Computed values

HBr-modified Si(100) (3.4 HBr nm⁻² added to the bare p(2×2) buckled-dimer surface), recoil ejection of H from the surface, PKA: H with 1 H–Si bond to the surface, depth from topmost atom: 0.62 Å, E_PKA = 3.719 eV, direction: outward normal, cell: 1.18 nm², temperature: 0 K, one trajectory
functional: r2SCAN molecular dynamics
local magnetic moment in the atomic spheres of the H at 2.13 fs: 0.00 μ_B
local magnetic moment in the atomic spheres of the H at 4.96 fs: 0.00 μ_B
local magnetic moment in the atomic spheres of the H at 9.25 fs: 0.33 μ_B
local magnetic moment in the atomic spheres of the H at 15.35 fs: 0.36 μ_B